Computed values

Cu on Zn's site in 4H-ZnS (space group P63mc) (site 2b at 1/3 2/3 0.25) was studied in r2SCAN with HSE06 band edges (remark: further charges may be stable), where its emission width at 300 K (electron capture at charge 0) equals 0.27 eV. The (11-1) surface of As4Se2S3 (space group C2/c) (ending in Se over As) was studied in r2SCAN+rVV10, where its tensile surface stress averaged over directions equals 0.0 N/m. Within r2SCAN with HSE06 band edges, the Ti_{Nb} defect in Li3NbO4 (space group I-43m) (remark: further charges may be stable) is found to have a unpaired electrons (charge +2) of 1, a unpaired electrons (charge +1) of 0.00 and a unpaired electrons (charge -1) of 0.00. The (210) surface of orthorhombic Y2TiO5 (space group Pnma) (ending in 4 O over O, from the bulk band edges) was studied in HSE, where its ionization potential equals 7.31 eV.